## Ru(0001) (clean) vs. a-SiO2 (4.1 OH nm⁻²), initial uptake of (2,4-dimethylpentadienyl)(ethylcyclopentadienyl)ruthenium after the inhibitor acetylacetone (enol) (100 Pa; a layer with a one-molecule gap in each cell wherever it stays), precursor at 10 Pa
transition-state theory on r²SCAN+rVV10 (no better than guessing on published processes) results
remark: this method missed its lab check on sticking probabilities; first steps on ideal surfaces, not a film's selectivity; one patch of a glass that a learned potential made; the slab has a lower form; this approach missed its lab check on selectivity; uptake on Ru(0001) may be too high; uptake on SiO2 is rough
base-10 logarithm of the uptake rate on Ru(0001) relative to SiO2 at 250 °C: 7.1
base-10 logarithm of the uptake rate on Ru(0001) relative to SiO2 at 350 °C: 5.5